Computed values

LDA gives CdZn2SeTe2 (space group P2, monoclinic) (+2.4% uniaxial strain along [010]) a wavenumber of the lowest-lying optical phonon at the Brillouin zone centre (negative if imaginary) of 18.77 cm^-1.
r²SCAN+rVV10 gives Hf3PtS3Se5 (space group P3m1, trigonal) (+1% biaxial strain in the (0001) plane) a lattice parameter along the a axis of 3.724 Å, a lattice constant c of 23.47 Å, a theoretical density of 7.197 g/cm3, an average nearest-neighbor distance ⟨dNN⟩ of 2.577 Å, a d_min(Se–first shell) of 2.501 Å and a longest Se bond length in the first coordination shell of 2.678 Å.
r²SCAN predicts that FeTl3 (space group P4_2/mnm, tetragonal) has a density of states within about 0.4 eV of the Fermi energy of 0.533 states/eV per atom, a spin polarization P close to the Fermi level of -15.99 % and a maximum site-projected spin moment of 2.932 μ_B.
r²SCAN gives In4NAs3 (space group Pmm2, orthorhombic) a density of states within about 0.4 eV of the Fermi energy of 0.047 states/eV per atom and an ω_max(Γ) of the simulation cell of 479.5 cm^-1.
PBEsol gives V5Mo2 (space group I4/mmm) (at 10 GPa) a density of states within about 0.2 eV of the Fermi energy of 1.102 states/eV per atom.
BEEF-vdW gives Ag2HgSiSSe3 (space group Cm, monoclinic) a formation enthalpy of -0.25 eV/atom.
PBEsol predicts that SrMgO2 (space group P3121) has a computed lowest direct bandgap of 3.377 eV.
PBEsol predicts that AlB2N2P (space group I-4m2) has a shear sound speed (polycrystalline) of 7.207 km/s and a Debye temperature from elastic constants of 1126 K.
HSE06 gives ZrTiPt2Si2 (space group P-4m2, tetragonal) (-2.4% biaxial strain in the (100) plane, other dimensions held) a computed bandgap of 1.71 eV.
AM05 predicts that Cd3Mg2Se2Te3 (space group R3m, rhombohedral) has a formation enthalpy of -0.62 eV/atom.
HSE06 gives Mn3Ir (space group Pm-3m) a density of states within about 0.2 eV of the Fermi energy of 0.470 states/eV per atom, a spin polarization P close to the Fermi level of 10.82 % and a maximum site-projected spin moment of 3.643 μ_B. When Mn3Ir (L12 (AuCu3 type), Pm-3m) is measured, the ordered moment is 2.6 μB (for Mn).
SevenNet-0 (machine-learned potential) gives Ta2NbCN2 (space group Imm2) an average volume per atom of 11.8 Å3/atom.
r²SCAN gives TiW5Sb2 (space group P-4m2, tetragonal) a 300 K lattice-scattering resistivity in the basal plane of 22.76 μΩ cm, a phonon-limited electrical resistivity ρc at 300 K of 28.39 μΩ cm, an electron-phonon coupling constant λ of 0.562 and an electron mean free path (EMFP) at 300 K of 4.803 nm.
HSE06+D3(BJ) predicts that Bi2Sb2S3Se3 (space group R3m, rhombohedral) (remark: without LO-TO splitting) has a highest phonon wavenumber at q = 0 (without LO–TO splitting) of 277 cm^-1.
r²SCAN predicts that Nb4CN3 (space group Fmm2, orthorhombic) has a theoretical density of 8.031 g/cm3, an average nearest-neighbor distance ⟨dNN⟩ of 2.225 Å, a lattice parameter along the a axis of 5.728 Å, a cell length b of 5.959 Å, a lattice constant c of 10.31 Å and a mean interatomic distance between nitrogen and its 6 nearest neighbouring atoms of 2.239 Å.
r²SCAN gives K4H3F (space group I4/mmm, tetragonal) (at 6 GPa) a lattice parameter along the a axis of 5.164 Å, a lattice constant c of 10.35 Å, a theoretical density of 2.147 g/cm3, an average nearest-neighbor distance ⟨dNN⟩ of 2.569 Å, a d_min(H–first shell) of 2.582 Å and a longest H bond length in the first coordination shell of 2.628 Å.